| Crystal | Space group | System | Method | Remark | Result |
|---|---|---|---|---|---|
| SnVMoS6 | P3m1 | - | PBEsol+DMFT | - | largest lasting moment of a d shell in the paramagnet 0.756 μB; largest instantaneous moment of a d shell 1.892 μB; mass enhancement of the quasiparticles 1.612 |
| Au2InPd7Sn2 | Cm | at 20 GPa | r²SCAN | - | volume 15.1 Å³/atom |
| Mg4PtRh | Cmmm | - | vdW-DF3-opt2 | - | density of states within about 0.2 eV of the Fermi level 0.335 states/eV per atom |
| C12H12N2Te2 | P-1 | at 4 GPa | r2SCAN+D3(BJ) | - | hole mass (harmonic mean over directions) 0.803 m_e |
| GeCl2Br2 | C2/c | at 6 GPa | rev-vdW-DF2 | - | volume 23.4 Å³/atom |
| Zr2IrNiGe4 | Pm | - | LDA | doubtful: it includes the strain energy of another functional's geometry | formation energy -0.50 eV/atom |
| H2TaNbO6 | R3 | - | HSE06 | - | volume 8.9 Å³/atom |
| EuHCl | P4/nmm | +0.5% uniaxial strain along [110] | MVS | - | largest spin moment on one atom 6.626 μB |
| RbTl2TaSe4 | I-42m | - | HSE06 | - | mean electron effective mass 1.01 m_e |
| NaCaLaBr6 | P3 | - | GGA-PBEsol | - | volume 27.2 Å³/atom |
| RuIr3Co4 | C2/m | parallel spins | LDA | - | volume 12.0 Å³/atom |
| HfZr2Ru4Ge4 | Immm | - | HSE06 | - | density of states within about 0.4 eV of the Fermi level 0.444 states/eV per atom |
| Rh2ZnNiBi8 | I4/mmm | - | PET-OMat-S (machine-learned potential) | - | bulk modulus 63 GPa |
| Ti2VSe6 | C2/m | - | rev-vdW-DF2 | - | volume 21.5 Å³/atom |
| L12 Au3Cu | - | - | EAM (force field) | - | bulk modulus 205 GPa |
| Ag4AlGa3Se8 | C2 | - | OFR2 | - | mean electron effective mass 0.09 m_e |